Simulation summary

With MS-PBEl, we obtain for monoclinic Ag3 Au2 Mg2 Pd5 (Cm, monoclinic) (remark: doubtful: it includes the strain energy of another functional's geometry) a Mg₂Pd₅Au₅–Mg₂Pd₅Ag₅ mixing energy (C2/m endmembers as reference) of -14.53 meV atom⁻¹.